orthorhombic CSi₅ (Imm2, #44), (100) surface, 5.3 Å film
functional: PBEsol
mean nearest-neighbour distance: 2.026 angstrom
geometric slab thickness excluding atomic radii: 4.266 angstrom
minimum distance between any two atoms: 1.803 angstrom

rhombohedral PbSnTe₃ (R3m, #160), (112̄0) surface, 4.3 Å film
functional: PBE
mean nearest-neighbour distance: 2.918 angstrom
geometric slab thickness excluding atomic radii: 2.843 angstrom
minimum distance between any two atoms: 2.902 angstrom

AgCuO2 (C2/m), (010) surface, 5.7 Å film
functional: PBE
mean nearest-neighbour distance: 1.830 angstrom
geometric slab thickness excluding atomic radii: 3.718 angstrom
minimum distance between any two atoms: 1.754 angstrom

TiVO4 (I-4m2), (100) surface, 5.6 Å film
functional: PBE
mean nearest-neighbour distance: 1.845 angstrom
geometric slab thickness excluding atomic radii: 4.583 angstrom
minimum distance between any two atoms: 1.746 angstrom

zincblende HgTe, (110) surface, 9.2 Å film
functional: r2SCAN
mean nearest-neighbour distance: 2.771 angstrom
geometric slab thickness excluding atomic radii: 7.533 angstrom
minimum distance between any two atoms: 2.771 angstrom

wurtzite InN (P63mc), (10-10) surface, 15.3 Å film
functional: r2SCAN
mean nearest-neighbour distance: 2.122 angstrom
geometric slab thickness excluding atomic radii: 13.30 angstrom
minimum distance between any two atoms: 2.041 angstrom

rhombohedral Al₃As₃Ga₂P₂ (R3m, #160), (112̄0) surface, 7.9 Å film
functional: PBEsol
mean nearest-neighbour distance: 2.386 angstrom
geometric slab thickness excluding atomic radii: 6.598 angstrom
minimum distance between any two atoms: 2.325 angstrom

BAlP2 (R3m), (11-20) surface, 5.3 Å film
functional: PBEsol
mean nearest-neighbour distance: 2.008 angstrom
geometric slab thickness excluding atomic radii: 4.279 angstrom
minimum distance between any two atoms: 1.864 angstrom

rhombohedral CGeSn₂ (R3m, #160), (112̄0) surface, 6.0 Å film
functional: PBE
mean nearest-neighbour distance: 2.213 angstrom
geometric slab thickness excluding atomic radii: 5.101 angstrom
minimum distance between any two atoms: 1.414 angstrom

monoclinic SSb₂Te₂ (C2/m, #12), (010) surface, 4.1 Å film
functional: PBE
mean nearest-neighbour distance: 2.610 angstrom
minimum distance between any two atoms: 2.437 angstrom

monoclinic MoO₅Sn (P2₁/m, #11), sheet, 2 layers
functional: rev-vdW-DF2
mean nearest-neighbour distance: 1.877 angstrom
thickness d from the bottommost to the topmost atom: 14.62 angstrom
mean interlayer d-spacing: 7.086 angstrom

trigonal CuPtSn₂ (P3̄m1, #164), (101̄0) surface, 3.5 Å film
functional: LDA
mean nearest-neighbour distance: 2.579 angstrom
geometric slab thickness excluding atomic radii: 1.873 angstrom
minimum distance between any two atoms: 2.577 angstrom

monoclinic Ga₆S₅Se (Cm, #8), sheet, 1 layer
functional: PBE+D3(BJ)
mean nearest-neighbour distance: 2.371 angstrom
thickness d from the bottommost to the topmost atom: 4.807 angstrom
unit-cell parameter a: 3.647 angstrom
b-axis lattice constant: 18.92 angstrom

wurtzite InP (P63mc), (10-10) surface, 10.8 Å film
functional: PBEsol
mean nearest-neighbour distance: 2.504 angstrom
geometric slab thickness excluding atomic radii: 8.929 angstrom
minimum distance between any two atoms: 2.444 angstrom

Ta2Nb3N5 (C2), (100) surface, 10.3 Å film
functional: PBE
mean nearest-neighbour distance: 2.147 angstrom
geometric slab thickness excluding atomic radii: 9.267 angstrom
minimum distance between any two atoms: 1.993 angstrom

GeS₂-II, (110) surface, 11.8 Å film
functional: PBEsol
mean nearest-neighbour distance: 2.188 angstrom
geometric slab thickness excluding atomic radii: 11.65 angstrom
minimum distance between any two atoms: 2.036 angstrom

rhombohedral Be₂Cd₂HgTe₅ (R3m, #160), (112̄0) surface, 6.4 Å film
functional: LDA
mean nearest-neighbour distance: 2.555 angstrom
geometric slab thickness excluding atomic radii: 5.088 angstrom
minimum distance between any two atoms: 2.344 angstrom

orthorhombic AlAsGa₂Sb₂ (Imm2, #44), (010) surface, 8.5 Å film
functional: PBEsol
mean nearest-neighbour distance: 2.550 angstrom
geometric slab thickness excluding atomic radii: 6.999 angstrom
minimum distance between any two atoms: 2.444 angstrom

tetragonal C₂TaTi (P4/mmm, #123), (110) surface, 11.0 Å film
functional: PBE
mean nearest-neighbour distance: 2.134 angstrom
geometric slab thickness excluding atomic radii: 8.896 angstrom
minimum distance between any two atoms: 2.059 angstrom

RbZrFeAs2 (I-4m2), (100) surface, 6.3 Å film
functional: PBEsol
mean nearest-neighbour distance: 2.678 angstrom
geometric slab thickness excluding atomic radii: 4.945 angstrom
minimum distance between any two atoms: 2.357 angstrom

rutile SnO2 (P42/mnm), (001) surface, 6.4 Å film
functional: PBEsol
mean nearest-neighbour distance: 1.987 angstrom
geometric slab thickness excluding atomic radii: 5.114 angstrom
minimum distance between any two atoms: 1.968 angstrom

monoclinic InN₃ScY (C2/m, #12), (100) surface, 4.9 Å film
functional: r2SCAN
mean nearest-neighbour distance: 2.262 angstrom
geometric slab thickness excluding atomic radii: 3.264 angstrom
minimum distance between any two atoms: 2.152 angstrom

cubic CdSe (Fm3̄m, #225), (110) surface, 4.0 Å film
functional: PBEsol
mean nearest-neighbour distance: 2.592 angstrom
geometric slab thickness excluding atomic radii: 2.377 angstrom
minimum distance between any two atoms: 2.592 angstrom

orthorhombic Al₂CoCu (Pmc2₁, #26), (010) surface, 5.1 Å film
functional: PBE
mean nearest-neighbour distance: 2.434 angstrom
geometric slab thickness excluding atomic radii: 3.905 angstrom
minimum distance between any two atoms: 2.412 angstrom